| compound | system | functional | remark | log10 of the equilibrium fractional coverage by the intact molecule at 250 °C, ignoring reactions |
|---|---|---|---|---|
| OH-terminated amorphous SiO2 (4.1 OH nm⁻²) | Mo(CO)6 adsorbed on a full inhibitor layer of butyl(dimethylamino)dimethylsilane (bound by SiMe2(nBu)(NMe2) + H* → SiC6H15* + C2H7N; 2.1 per nm²), 1.45 nm² slab cell, gas phase at 10 Pa | transition-state theory on ωB97M-V//r2SCAN+rVV10 | not checked against measurements; one patch of a glass that a learned potential made; the slab has a lower form; with estimated vibrations | -8.7 |